Q: What does HISS give for Ti_Si in the vicinity of the SiO<sub>2</sub>/Si<sub>3</sub>N<sub>4</sub> heterointerface (a-SiO<sub>2</sub> side, 1.1 Å from interface 2, local coordination 1 N + 3 O) (remark: one site in one model; shallow levels aren't counted)?
A: The most stable defect charge state with the Fermi energy at the amorphous Si<sub>3</sub>N<sub>4</sub> valence-band edge is 0.00 e and the charge state of lowest formation energy at the conduction band minimum of amorphous Si<sub>3</sub>N<sub>4</sub> is -1 e.